Simulation summary

LiInP2Se6 (C2) was studied in vdW-DF-cx, where its E_exfol equals 18.0 meV/Å², its ionisation energy of a free-standing layer equals 5.78 eV, its net magnetic moment per unit area of a freestanding monolayer equals 0 μB per nm², its calculated minimum vertical gap of the isolated monolayer minus its band gap equals 0.23 eV and its calculated bulk-to-monolayer band-gap widening equals 0.28 eV.
H6 Na2 O6 Sn1 (#148) was studied in r²SCAN+rVV10, where its E_exfol equals 30.5 meV/Å².